First-principles data

## gallium aluminum oxide GaAlO3, mercury dopant on a gallium site in a sheet, 1 in 7
AM05 results
net spin moment of the cell: 1 μB
largest spin moment on one atom: 0.163 μB

## CdCl2-type nickel chloride (space group R-3m, No. 166), selenium dopant on a chlorine site, under -2% of biaxial strain in the (0001) plane, 7.14% Se
rev-vdW-DF2 results
net spin moment of the cell: 13 μB
largest spin moment on one atom: 1.407 μB

## In3Ga2Al3N8 (space group Pm), C substituting for N (site 5 of 8), 12.5% C
r2SCAN+D4 results
remark: doubtful
net spin moment of the cell: 0.123 μB
largest spin moment on one atom: 0.063 μB

## beta-HGaO2 (space group Pmn2_1, No. 31), magnesium dopant on a gallium site, 1 in 8
DFT-LDA results
net spin moment of the cell: 1 μB
largest spin moment on one atom: 0.205 μB

## cubic perovskite barium stannate, vanadium dopant on a tin site, 1 in 8
GGA-PBEsol results
net spin moment of the cell: 0.916 μB
largest spin moment on one atom: 0.843 μB

## ordered Si0.5Ge2.5N4 (space group Pm, No. 6), neutral missing nitrogen atom (site 4 of 8), 28-atom cell
GGA-PBE results
remark: doubtful: the moment doesn't fit the electron count, so bands are partly filled on this k-mesh
net spin moment of the cell: 0.555 μB
largest spin moment on one atom: 0.085 μB

## CsCaH3 (space group R-3m), Na substituting for Ca, under -1% of biaxial strain in the (111) plane (on the ordered crystal's own axes), 1 in 7
GGA-PBEsol results
net spin moment of the cell: 1 μB
largest spin moment on one atom: 0.100 μB

## gallium aluminum nitride GaAl2N3 (space group Cmc2_1, No. 36), neutral nitrogen on the aluminum site (site 2 of 2), 24-atom cell
GGA-PBE results
net spin moment of the cell: 0.001 μB
largest spin moment on one atom: 0.164 μB

## cadmium zinc oxide CdZn5O6 (space group P3m1, No. 156), phosphorus dopant on an oxygen site (site 4 of 6), 16.7% P
GGA-PBE results
remark: doubtful
net spin moment of the cell: 0.158 μB
largest spin moment on one atom: 0.067 μB

## ordered Zr0.5Ti0.5N (space group R-3m, No. 166), vanadium dopant on a titanium site, 25% V
optB88-vdW results
remark: doubtful
net spin moment of the cell: 1.082 μB

## cubic tungsten trioxide, nitrogen dopant on an oxygen site, 16.7% N
r2SCAN meta-GGA results
net spin moment of the cell: 1 μB

## ordered Ga0.5Al0.5N (space group P3m1, No. 156), lead dopant on a gallium site (site 1 of 2), 1 in 8
AM05 results
remark: doubtful
net spin moment of the cell: 0.123 μB
largest spin moment on one atom: 0.026 μB

## ordered W0.25Mo0.75Se2 (space group P-6m2, No. 187), niobium dopant on a molybdenum site (site 1 of 2), 1 in 9
GGA-PBEsol results
remark: doubtful
net spin moment of the cell: 0.223 μB
largest spin moment on one atom: 0.063 μB

## ZrPCl (space group P3m1, No. 156), neutral missing chlorine atom, under +0.8% of biaxial strain in the (0001) plane, 27-atom cell
DFT-LDA results
remark: doubtful
net spin moment of the cell: 0.000 μB
largest spin moment on one atom: 0.000 μB

## Rb2GeS3 (space group C2/m, No. 12), bromine dopant on a sulfur site (site 1 of 3), 16.7% Br
DFT-LDA results
remark: doubtful
net spin moment of the cell: 0.004 μB
largest spin moment on one atom: 0.001 μB

## Li4Zn4As3P (space group P-43m, No. 215), neutral lithium on the zinc site, 24-atom cell
DFT-LDA results
remark: doubtful
net spin moment of the cell: 0.001 μB
largest spin moment on one atom: 0.000 μB